a-InGaZnO (In:Ga:Zn = 1:4:1), O atom (bonded to 1 In and 2 Ga; 2.63 Å from the defect) at interstitial H (charge -1; as H on metal; nearest metals Ga at 1.7 Å, Zn at 1.8 Å, Ga at 2.8 Å, Ga at 3.0 Å and Ga at 3.1 Å) by HSE06 on r2SCAN geometries (remark: such values missed their lab check; a learned potential made the glass; usually not the lowest form at this charge) => quadrupole coupling C_Q of ¹⁷O 6.27 MHz
a-InGaZnO (In:Ga:Zn = 10:1:1), O atom (bonded to 2 In and 1 Ga at 1.84 to 2.15 Å), pristine, quenched model 7 by HSE06 on r2SCAN geometries (remark: such values missed their lab check; a learned potential made the glass) => quadrupole coupling C_Q of ¹⁷O 5.27 MHz